First-principles data

Compound  Symmetry  System  Method  Work function [eV]
RaNiSi  C2/m, no. 12  (001) facet, spin-unpolarized  r2SCAN  1.84
La2C2Te  P21/c, no. 14  (111) facet  r2SCAN+rVV10  2.77
AcIr  Pm-3m, no. 221  (211) facet  PBE  2.82
SrPd3  Pm-3m, no. 221  (100) facet  PBE  2.57